r2SCAN + spin-orbit coupling gives holes in cubic praseodymium aluminate a maximum PF/τ at 300 K of 16 ×10¹⁰ W/(m K² s), a maximum PF/τ at 600 K of 50 ×10¹⁰ W/(m K² s) and a maximum PF/τ at 900 K of 83 ×10¹⁰ W/(m K² s). r2SCAN gives hexagonal Ca3C3Se [P-6m2] a root-mean-square displacement of Ca along one axis at 0 K of 0.054 Å, a root-mean-square displacement of C along one axis at 0 K of 0.067 Å and a root-mean-square displacement of Se along one axis at 0 K of 0.043 Å. HSE06 + spin-orbit coupling predicts that electrons in potassium rhodizonate (KC3O3) has a maximum PF/τ at 300 K of 8.8 ×10¹⁰ W/(m K² s), a maximum PF/τ at 600 K of 11 ×10¹⁰ W/(m K² s) and a maximum PF/τ at 900 K of 11 ×10¹⁰ W/(m K² s). r2SCAN gives rhombohedral ordered ZnSe0.5S0.5 [R3m] an electron polaron coupling constant α of 0.466, a stabilisation energy of the electron polaron of 17 meV, an electron-polaron mass m_pol of 0.18 m₀, a hole Fröhlich coupling constant of 0.902, a binding energy of the hole polaron of 33 meV and a h⁺ polaron eff. mass of 0.70 m₀. r2SCAN predicts that double perovskite Ba2CdReO6 has a mean atomic volume of 14.5 Å³ per atom. r2SCAN predicts that orthorhombic Zn2PtO4 [Imma] (for T = 300 K) has a phonon thermal conductivity along the a axis of 15 W/(m·K), a κph ∥ b of 28 W/(m·K) and a lattice thermal conductivity κl in the c direction of 17 W/(m·K). r2SCAN predicts that monoclinic Ba2Mg3F10 [C2/m] has a root-mean-square displacement of Ba along one axis at 298 K of 0.092 Å, a root-mean-square displacement of Mg along one axis at 298 K of 0.082 Å and a root-mean-square displacement of F along one axis at 298 K of 0.111 Å. r2SCAN gives BaAg [Pnma] a Drude plasma frequency of 2.6 eV, an RMS Fermi speed of 0.37 ×10⁶ m/s, a D(EF) including both spins of 0.67 per eV per atom, an electron-phonon coupling strength of 0.30, a transport e-ph coupling strength (λtr) of 0.29 and a median phonon energy weighted by α_tr²F(ω)/ω of 7.0 meV. r2SCAN gives rhombohedral La6RhO12 [R-3] a root-mean-square displacement of La along one axis at 0 K of 0.033 Å, a root-mean-square displacement of Rh along one axis at 0 K of 0.031 Å and a root-mean-square displacement of O along one axis at 0 K of 0.060 Å. r2SCAN gives monoclinic YHfF7 [P2_1] a high-frequency relative permittivity of 2.19, a vibrational part of the static dielectric constant of 5.24, a real part of the refractive index of 1.48, a linear birefringence of 0.011, a normal-incidence reflectivity from ε∞ of 0.038 and an electronic polarizability volume of 9.39 Å³ per formula unit. r2SCAN gives Ba2NdAlO5 [P21] (remark: 4f levels left out) a Ps of 5.8 μC/cm², an upper limit of the energy barrier to polarisation reversal of 4.7 meV per atom, an upper bound to the double-well depth of the polar distortion of 4.7 meV per atom, an upper limit on the intrinsic ferroelectric switching field Esw of 12.1 MV/cm and an energy of the nonpolar reference structure relative to the polar phase of 4.7 meV per atom. r2SCAN gives tetragonal Fe5B2P [I4/mcm] a vibrational free energy at 50 K of 59 meV per atom, a vibrational free energy at 100 K of 58 meV per atom, a vibrational free energy at 200 K of 49 meV per atom, a vibrational free energy at 298 K of 32 meV per atom, a vibrational free energy at 600 K of -57 meV per atom and a vibrational free energy at 1000 K of -232 meV per atom.